First-principles data

[transition-state theory on r2SCAN+rVV10] isolated Ta adatom on Al(111) under 1.5% biaxial compressive strain (remark: not checked against measurements; the prefactor is assumed, and may be tenfold off): single-path hopping rate in the most favourable direction at 25 °C = 1.9e+10 s⁻¹, single-path hopping rate in the most favourable direction at 100 °C = 7.6e+10 s⁻¹, single-path hopping rate in the most favourable direction at 250 °C = 4e+11 s⁻¹
[r²SCAN] amorphous multicomponent oxide with In, Ga and Zn cations in a mole ratio of 4:1:1, 20 O atoms (those within 4 Å of the defect) at an O vacancy with one H 3.5 Å away (charge -1; as H on metal; the missing O was bonded to 2 In and 1 Ga; the metals nearest to the vacant site are In at 1.7 Å, In at 1.8 Å, In at 2.1 Å, In at 3.0 Å and In at 3.6 Å) (remark: not checked against measurements; a learned potential made the glass; it may ionize in a larger cell; metals trap two of the electrons, and in HSE06 such forms are almost never as stable as charge +1; without the cell's charged background, about 0.2 eV higher per unit of positive charge): average O 1s XPS binding-energy shift (initial-state approximation, referenced to the same atoms without the defect) = -0.05 eV
[HSE06 ΔSCF on r2SCAN+rVV10 geometries] ZrO2(-111) (monoclinic, hydroxylated, bridging OH at 4.5 nm⁻²), C atom (bonded to 2 H and 2 C) of intact adsorbed Si(nPr)(OMe)3, coverage 0.75 × 10¹⁴ cm⁻² (remark: its lab check passed, but had no case like this; a bond of the surface opens): C 1s core-level binding energy (CLBE, from the surface's pre-adsorption vacuum level, aligned to one measured peak) = 290.24 eV
[r2SCAN molecular dynamics] fluorinated monoclinic HfO2(-111), with 18.3 F per nm², then modified (O replaced by 2 F: 2.3 per nm²), recoil ejection of HfF4 from the surface, outward-normal kick to the whole HfF4 group incl. shared ligands, 3 Hf-F and 2 F-Hf bonds to the surface, Hf 1.52 Å below the highest atom, 1.31 nm² cell, 0 K, single trajectory at 10.42 eV recoil (remark: may be off, as the trajectory didn't conserve energy well): largest substrate-atom displacement u_max at the instant the emitted HfF4 gets clear = 2.39 Å
[ωB97M-V/SMD//B3LYP-D4 with 12 explicit outer waters] binding of the H3SiO4⁻ anion to [La(H3SiO4)(H2O)7]²⁺ yielding [La(H3SiO4)2(H2O)6]⁺ + H2O in water, ligand, in any protonation state: silicate (remark: this method missed its lab check; the method's mean absolute error on like measurements is 2.5 log units): log10 of the complex formation constant at 25 °C = 1.6, standard free energy of reaction (ΔG°_r, 25 °C) = -9.4 kJ mol⁻¹
[ωB97X-D3(BJ)] gas-phase oxidative addition Ir(Me-amd)(CO) + H2 → IrH2(Me-amd)(CO), Me-amd: N,N'-dimethylacetamidinate: net charge on the Ir atom in reactant 1 by Hirshfeld partitioning = 0.06 e, bond length r(H–H) for the reacting bond of reactant 2 = 0.76 Å, bond order (Mayer) of the second reactant's H-H bond involved in the reaction = 1.00
[r²SCAN] manganese substituting for aluminum at the coincidence interface of NiAl(110) with N-terminated wurtzite-type AlN(000-1), solute on an Al site 0.9 Å from the interface, one per 0.93 nm², 8:11 cell match, 12.4° rotation, AlN strain 3.7% and -2.7% (remark: not checked against measurements; an idealized interface, with no sites tried inside the AlN): E_seg vs. substitutional solute in bulk NiAl (E_seg < 0: segregation favored) = -0.07 eV
[ωB97M-V/SMD//B3LYP-D4] fourth transition state in the aqueous cleavage of the Ti-N bond of TiF3-NHTi(OH)3 (a cluster model of the oxidised surface of a nitride of Ti) by H2O2 (keeping its O-O bond), 3 further explicit waters, etchant at 1 mol/L, a path on which the metal first binds the new group; at this point: Ti-N breaks: bond order (Wiberg) of the Ti–N linkage to the departing fragment = 0.10, IAO partial charge of the central Ti = 1.53 e, q_IAO(leaving N) = -0.88 e
[HISS + one-dimensional multiphonon theory with HSE06 coupling] diamond cubic silicon, complex of a substitutional antimony atom and a substitutional platinum atom, total magnetic moment 0 μB for q = +1 and 1 μB for q = 0 (remark: from an extrapolated curve; other routes probably dominate; such values missed their lab check badly, and real capture can be far faster): σn(T = 300 K) for direct multiphonon capture of an electron at a defect of charge +1 = 3.4e-22 cm², direct non-radiative multiphonon capture cross-section for holes at room temperature, defect initially in charge state 0 = 1.9e-19 cm²
[r2SCAN+rVV10//rev-vdW-DF2] SiH3/NiSi2(111) (Si termination, CH3 precoverage 5.2 nm⁻²), in-plane cell area 1.15 nm² (remark: the same calculation in rev-vdW-DF2 missed its lab check on clean surfaces): reaction energy of formation from gaseous SiH4 and gaseous H2 = -0.55 eV, adsorption energy relative to that on the clean surface (positive = destabilized) = 0.20 eV
[RPBE ΔSCF on r2SCAN+rVV10 geometries] bare (111)-oriented rhodium surface, C atom (in C2H5; bonded to 3 H and C; one of 2 alike) of the adsorbed product of the step ZnEt* → Zn* + Et* (earlier: ZnEt2 dissociates at its bond to Et), coverage 1.01 × 10¹⁴ cm⁻² (remark: its lab check passed, but had no case like this; the product may have lower forms): C 1s binding energy (referenced to the Fermi level, calibrated to one measured line) = 283.89 eV
[harmonic transition-state theory on optB88-vdW//rev-vdW-DF2] reaction Ti(N(CH3)2)2Cl2* → Ti(CH3NCH2)(N(CH3)2)Cl2* + H* on Al-terminated γ-TiAl(110) precovered with 5.8 C2H5 per nm², in-plane cell area 1.37 nm² (remark: the same calculation in rev-vdW-DF2 missed its lab check on clean surfaces' barriers; the surface itself rearranges; may include a further rebuilding of the surface; may be too fast, as any rise to the separated fragments isn't counted): log10 kf(200 °C) in s⁻¹ = -7.9, log10 kf(300 °C) in s⁻¹ = -4.4, log10 kf(400 °C) in s⁻¹ = -1.9, log10(sr) at 300 °C, with sr the reactive sticking coefficient without blocking by the layer = -15.4
[rev-vdW-DF2] the reaction MoI* → Mo* + I* on Si-terminated Mo5Si3(110) (remark: this method puts whole depositions too far uphill): ΔE of reaction with adsorbates at infinite separation = 0.61 eV
[r2SCAN+rVV10] Ir_3 cluster on the clean NiSi(010) surface, Pnma setting with b as the shortest lattice parameter, lowest-energy configuration found, surface reaction allowed (remark: this method missed its lab check; may include a change of the surface itself; it reacts with the surface, and a lower structure may well be missing; the thin slab distorts; the surface is metastable, as it has a lower form): cluster binding energy per atom vs. separated adatoms on the surface (positive = bound) = -0.18 eV
[PBE0-D3(BJ)//ωB97X-D3(BJ)] gas-phase dissociative electron attachment e⁻ + Sc(OH)(OEt)2 → Sc(OEt)2 + OH⁻ (remark: not checked against measurements): 0 K thermochemical threshold energy = 3.63 eV
[r2SCAN ΔSCF on r2SCAN+rVV10 geometries] bare (110)-oriented molybdenum surface, surface Mo atom (bonded to 10 Mo, and to N of the adsorbate; 0.1 Å above the adsorbate-free surface's top heavy atom; one of 3 alike) beside intact adsorbed NH, coverage 0.89 × 10¹⁴ cm⁻²: Mo 3d5/2 binding energy (referenced to the Fermi level, calibrated to one measured line) = 227.91 eV, ΔEB(Mo 3d5/2) relative to the substrate line = 0.02 eV, Mo 3d5/2 initial-state shift vs. the substrate line = 0.15 eV, relaxation contribution to the Mo 3d5/2 chemical shift with respect to the substrate peak = -0.13 eV